Calculated properties

Compound	Case	Functional	Remark	(−2/0) thermodynamic transition level below the conduction band edge [eV]
interstitial O in amorphous InGaZnO4 (cooled at 270 K/ps)	at a site where it rests at charge 0 as a peroxide ion, with O bonded to Ga at 1.90 Å, Ga at 2.04 Å, and O bonded to In at 2.31 Å, Zn at 2.31 Å, In at 2.63 Å	r2SCAN	a learned potential made the glass; not checked against measurements, and a related check on crystals missed; the RPA puts such levels lower in energy; one site in one model	0.75